amorphous InGaZnO4, O atom (bonded to 1 In, 1 Ga and 2 Zn; 3.28 Å from the defect) at an O vacancy (charge 0; the missing O was bonded to 2 Ga and 2 Zn; nearest metals Ga at 1.4 Å, Zn at 1.6 Å, Zn at 2.3 Å, Ga at 2.4 Å and Zn at 3.5 Å)
functional: HSE06 on r²SCAN geometries
remark: such values missed their lab check; a learned potential made the glass
¹⁷O quadrupolar coupling constant C_Q: 2.48 MHz